First-principles data

Mo2Te6W in P-6m2, No. 187
functional: r2SCAN+rVV10
lattice constant a: 3.544 Å
lattice parameter c: 22.06 Å

Ag2Br6GeSn in R3, No. 146, iodine dopant on a bromine site (I_Br) (site 1 of 2), substituted fraction x = 1/18
functional: r²SCAN
lattice constant a: 7.406 Å
lattice parameter c: 20.60 Å
avg. dopant–NN distance (4 neighbors): 3.085 Å
change in cell volume per atom: 0.848 %

Ba3O6Tc in C2/m, No. 12, (010) surface plane, 6.0 Å slab
functional: r²SCAN
specific surface energy: 0.6 J/m^2

Au3Sb2 in P-3m1, No. 164, (10-11) surface plane, 9.5 Å slab
functional: PBEsol+D3(BJ)
workfunction: 4.4 eV